DFT results

We ran r2SCAN on diffusion of Ru-site vanadium via Ru vacancies in hcp Ru (P6_3/mmc) (path: the lowest for long-range travel) (remark: a rival form or path lies close; the same calculation in PBEsol missed its lab check) and found that its lowest principal value of the migration dipole tensor, P_saddle − ⟨P_ground⟩ with the ground state averaged over its orientations (positive when it dilates the lattice) is 0.5 eV, its second-largest eigenvalue of the migration dipole tensor P_sad − ⟨Pgs⟩, ground state averaged over its orientations, positive sign for dilation is 1.6 eV and its max. principal value of the migration dipole tensor, transition state minus orientational average of the ground state (> 0 for expansion) is 11.3 eV.